DFT results

IrPS (space group P213), uniaxial [001] strain of +3.6%
functional: r2SCAN+rVV10
theoretical band-gap energy: 2.10 eV